Simulation summary

| compound | symmetry | case | method | remark | result |
|---|---|---|---|---|---|
| V5IrSi2 | P-4m2 | - | RPA@r²SCAN | - | formation energy -0.6 eV/atom |
| Mn3AuN | P-4m2 | (110) biaxial strain, ε = +3% | r2SCAN meta-GGA | doubtful: two programs disagree under PBEsol | energy relative to the unstrained cell 16.70 meV/atom |
| Hf6Co4Cu5Au | Amm2 | - | HSE06 hybrid DFT | - | volume 16 Å³/atom |
| Ti2MoGe2 | P4/mbm | - | HSEsol | - | calculated band gap 0.0 eV |
| VRu2MoN4 | P-3m1 | - | RPA@r²SCAN | - | formation energy 0.1 eV/atom |
| Ta3V3In2 | I4mm | - | HSE06 hybrid DFT | - | density of states within about 0.2 eV of the Fermi level 0.516 states/eV per atom |
| SrMnIrAs2 | F222 | uniaxial [001] strain of +1.6%, laterally clamped | SevenNet-l3i5 (machine-learned potential) | - | energy relative to the unstrained cell 1.627 meV/atom; uniaxial stress, positive in tension 1.611 GPa |
| HfNiSiAs | P4/nmm | - | SOGGA | - | formation energy -0.8 eV/atom |